Calculated properties

- SrZrPt₂(1 1 0) surface [P4/mmm, #123], 12.0 Å thick: GGA-PBEsol DOS within ~0.2 eV of EF 0.635 states/eV per atom
- BaPt₂Zn₂(1 0 0) surface [I4/mmm, #139], 8.6 Å thick: GGA-PBEsol DOS within ~0.2 eV of EF 0.458 states/eV per atom
- Ti₄TaRu₅(1 1 0) surface [P4/mmm, #123], 6.5 Å thick: r²SCAN (remark: doubtful) DOS within ~0.2 eV of EF 0.715 states/eV per atom
- Au₂Ag₇Ga₂(1 1 0) surface [C2/m, #12], 13.9 Å thick: r²SCAN DOS within ~0.2 eV of EF 0.321 states/eV per atom
- WRu3Al2, (110) film, about 8 Å thick ({110} on the underlying cubic axes): HSE DOS within ~0.2 eV of EF 0.425 states/eV per atom
- NbPt₈(0 0 1) surface [I4/mmm, #139], 7.8 Å thick: rMS-RPBEl DOS within ~0.2 eV of EF 1.048 states/eV per atom
- Fe₇Co₂ [P3̄m1, #164]: GGA-PBEsol (remark: doubtful) DOS within ~0.2 eV of EF 0.651 states/eV per atom, spin polarization near the Fermi level 17.00 %
- AgCu₅ [Amm2, #38]: HSE DOS within ~0.2 eV of EF 0.243 states/eV per atom
- Rh5Pt4 [I4/mmm]: MS1 DOS within ~0.2 eV of EF 1.542 states/eV per atom
- MgPt₂Si₂(0 1 0) surface [C2/m, #12], 10.3 Å thick: EV93 DOS within ~0.2 eV of EF 0.378 states/eV per atom
- V₃Mn₂Al₂(101̄1) surface [R3̄m, #166], 10.6 Å thick: r²SCAN (remark: doubtful) DOS within ~0.2 eV of EF 0.614 states/eV per atom, spin polarization near the Fermi level 7.94 %, largest atomic spin magnetic moment 3.991 Bohr magnetons
- Ca4In3 [R-3], (10-10) surface, 8.3 Å film: r²SCAN DOS within ~0.2 eV of EF 0.606 states/eV per atom